At the rev-vdW-DF2 level, CH3O(ads) on Rh(211) with an initial acetylacetonate coverage of 1.7 per nm² (1.78 nm² cell, acac: acetylacetonate) shows a d_min(O–Rh), adsorbate O to surface Rh of 2.06 Å, a C-H bond length of the adsorbed species of 1.10 Å and a C-O bond length of the adsorbed species of 1.43 Å.